UBi₂BaS₆ (R3̄) by r2SCAN+rVV10 → formation energy -1.18 eV per atom
RhMoTiZr (P4mm) by r²SCAN (remark: metallic, and in good metals electrons carry most of the heat) → ratio of bulk to shear moduli (K/G) 3.92, speed of sound (longitudinal) 5.32 km s⁻¹, transverse elastic wave velocity v_t 2.32 km s⁻¹, average sound velocity 2.62 km s⁻¹, T_Debye 306 K, theoretical minimum κ_L 0.85 W/mK
C₁₂H₂₄CoN₁₈O₁₀ (P1̄) by r2SCAN+rVV10 shifted to the HSE06 gap → direct absorption onset at α = 1 μm⁻¹ 3.82 eV, calculated optical absorption onset relative to E_g 0.15 eV, direct absorption onset at α = 10 μm⁻¹ 5.37 eV, α_dir(589 nm) 0.00 per μm, maximum theoretical PV efficiency for a 0.5-micrometer-thick absorber (direct absorption only) 0.3 %
Sn₂CrF₆ (P1̄) by r2SCAN+U+rVV10 → elastic tensor component C44 18.9 GPa, elastic tensor component C55 19.8 GPa, elastic tensor component C66 15.6 GPa, elastic tensor component C14 3.5 GPa, elastic tensor component C15 -4.9 GPa, elastic tensor component C16 4.0 GPa